[revPBE+D3(BJ)] CdHg2Te3 [Imm2], (010) surface, 13.8 Å film: ionization energy = 5.0 eV
[DFT-PBEsol] InP, (110) film, about 8 Å thick, with Bi for the outermost P: ionization energy = 3.6 eV
[DFT (LDA)] LaOI [P4/nmm], sheet, 2 layers: ionization energy = 6.7 eV
[PBE+D3(BJ)] rhombohedral Ti2N2ClBr [R3m], two-dimensional crystal, 1L (remark: doubtful): ionization energy = 6.0 eV
[DFT-PBE] GaAlN2 [Cm], (010) surface, 6.3 Å film: ionization energy = 5.9 eV
[HSE06+D3(BJ)] trigonal In3PAs2(11-20) surface [P3m1], 8.6 Å thick film: ionization energy = 5.4 eV
[PBE0@PBE] GeTe, two-dimensional crystal: ionization energy = 4.8 eV
[DFT-PBEsol] orthorhombic KNaTe(0 0 1) surface [Pnma], 9.2 Å thick film: ionization energy = 3.5 eV